Simulation summary

crystal	system	theory	remark	result
amorphous In-Ga oxide (In:Ga = 3:1)	metal with a share of the trapped electrons at an O vacancy holding one H (charge -1; with two electrons trapped on metals)	HSE06 on r²SCAN geometries	such values missed their lab check; a learned potential made the glass; most sites may ionize in a larger cell; some sites aren't minima in HSE06; some sites include a lasting rearrangement of the glass; most sites are probably less stable than at charge +1	mean abs(C_Q) of ⁷¹Ga for 8 sites with Ga as that atom 24.6 MHz; ⁷¹Ga nuclear quadrupole coupling constant C_Q (smallest absolute value, 8 sites with Ga in that position) 15.8 MHz; maximum magnitude of C_Q(⁷¹Ga) over 8 such Ga sites 36.4 MHz; 1σ scatter in the magnitude of C_Q(⁷¹Ga) over 8 sites occupied by Ga 7.2 MHz
am-Ga2O3	nearest metal to an H on metal at an O vacancy holding one H (charge +1)	HSE06 on r²SCAN geometries	such values missed their lab check; a learned potential made the glass; some sites include a lasting rearrangement of the glass	mean abs(C_Q) of ⁷¹Ga for 24 sites with Ga as that atom 20.9 MHz; ⁷¹Ga nuclear quadrupole coupling constant C_Q (smallest absolute value, 24 sites with Ga in that position) 7.1 MHz; maximum magnitude of C_Q(⁷¹Ga) over 24 such Ga sites 41.9 MHz; 1σ scatter in the magnitude of C_Q(⁷¹Ga) over 24 sites occupied by Ga 8.1 MHz; average magnitude of ⁷¹Ga C_Q in GaO_3H_1 environments (14 sites) 22.4 MHz; average magnitude of ⁷¹Ga C_Q in GaO_4H_1 environments (10 sites) 18.8 MHz